formula, space group, theory, incompressibility [GPa]
Ti2Nb3Fe, "R-3m, #166", PBEsol, 167
L12 TiNi3, "Pm-3m, #221", PET-OMat-S (machine-learned potential), 194
Th2P2Se, "P-3m1, #164", PBEsol, 89
ScCd2, "P6/mmm, #191", PBEsol, 73
Cu4AgIn, Cmmm, HSE06, 106
CaCu2SiS2Se2, Fmm2, PET-OMAD-S (machine-learned potential), 62
KNa2Sb, "Fm-3m, #225", PBEsol+D3(BJ), 23
In2Ga3AsBi4, Imm2, PET-OMat-S (machine-learned potential), 35
Rb3TeH, "Pm-3m, #221", PBEsol, 15
BaSrN6Cl2, Pm, SevenNet-0 (machine-learned potential), 32
MgRu2Ge2, "I4/mmm, #139", HISS, 152
ordered Ag3AuTe1.5Se0.5, "R3, #146", PBEsol, 61
ordered NaMgP0.5Sb0.5, "P4mm, #99", PBEsol, 33
Pb3CdSe4, C2/m, GFN1-xTB (tight binding), 72
ordered Ba0.5Ca1.5Zn, "P4mm, #99", PBEsol, 23
HgGaI, "P3m1, #156", rev-vdW-DF2, 15